{"formula": "CdMg₃S₄", "sg": "R3̄m, rhombohedral", "xc": "DFT-r2SCAN", "crystallographic density Dx [g cm⁻³]": 3.553, "nearest-neighbor distance averaged over all atoms [Å]": 2.624, "a [Å]": 3.726, "c [Å]": 36.58, "mean bond length between the Cd site and its 6 nearest neighbours [Å]": 2.702}
{"formula": "CoVSi", "sg": "F4̄3m, cubic", "xc": "AM05", "electron effective mass [mₑ]": 0.33}